Computed values

rev-vdW-DF2 predicts that NH3(ads) on RuSi(110) (CsCl structure type), mixed Ru–Si termination (supercell area of 0.97 nm²) has a work function for an areal density of 8.2 adsorbates per nm² of 2.44 eV and a q_Bader per adsorbate (average, 8.2 nm⁻²) of -0.06 e.

r2SCAN+rVV10 predicts that a coherent epitaxial Os film on W(100) (1-monolayer film) (remark: the slab's magnetism may be an artefact) has a work function of 4.64 eV, a closest film–substrate contact to W, first film layer of 2.56 angstrom, a q_Bader per atom (first layer) of -0.78 e, an abs(ms) per atom in the topmost layer, Hirshfeld partitioning of 0.02 Bohr magnetons and a d-band center of the top layer relative to the Fermi level of -1.66 eV.

rev-vdW-DF2 predicts that C2H5 on Pt(111) (supercell area of 1.29 nm²) has a work function for an areal density of 0.8 adsorbates per nm² of 5.54 eV, a q_Bader per adsorbate (average, 0.8 nm⁻²) of 0.06 e, a work function for an areal density of 3.1 adsorbates per nm² of 4.78 eV, a q_Bader per adsorbate (average, 3.1 nm⁻²) of 0.01 e, a work function for an areal density of 3.9 adsorbates per nm² of 4.64 eV and a q_Bader per adsorbate (average, 3.9 nm⁻²) of 0.00 e.

rev-vdW-DF2 gives CH on Cu(111) (supercell area of 0.9 nm²) (remark: the surface itself rearranges) a work function for an areal density of 6.7 adsorbates per nm² of 4.35 eV, a q_Bader per adsorbate (average, 6.7 nm⁻²) of -0.64 e, a work function for an areal density of 10.0 adsorbates per nm² of 4.09 eV and a q_Bader per adsorbate (average, 10.0 nm⁻²) of -0.55 e.

r2SCAN gives a freestanding nanowire (growth direction [0001], diameter 0.73 nm) of Os in P6_3/mmc (13 atoms per unit cell) (remark: this method missed its lab check on elements' work functions; magnetic here, unlike the bulk, perhaps spuriously) a work function of 4.73 eV.

RPBE on rescaled r2SCAN geometries predicts that an unsupported (110) film with a thickness of 1.21 nm, made of Rh in Fm-3m (9 atomic planes, ordered array of 9.8 O adatoms per nm² on the upper surface) (remark: this method missed its lab check on elements' work functions) has an average work function of the top and bottom surfaces of 5.73 eV.

rev-vdW-DF2 gives an adlayer of iPr-amd on Co/Si-terminated CoSi2(110) (1.62 nm² cell, iPr-amd: N,N'-diisopropylacetamidinate) a work function for an areal density of 0.6 adsorbates per nm² of 4.16 eV, a q_Bader per adsorbate (average, 0.6 nm⁻²) of -0.66 e, a work function for an areal density of 1.2 adsorbates per nm² of 3.58 eV, a q_Bader per adsorbate (average, 1.2 nm⁻²) of -0.71 e, a work function for an areal density of 1.9 adsorbates per nm² of 3.16 eV and a q_Bader per adsorbate (average, 1.9 nm⁻²) of -1.01 e.

r2SCAN+rVV10 gives chlorine-modified NiSi(010) (initially bare, 14.2 adsorbed Cl/nm², Pnma indexing with b as the smallest lattice constant) (1.13 nm² supercell) (remark: a rebuilt layer, which a real surface needn't reach; the starting surface has a lower form) a work function of 4.67 eV and a ΔΦ relative to the unmodified surface of -0.11 eV.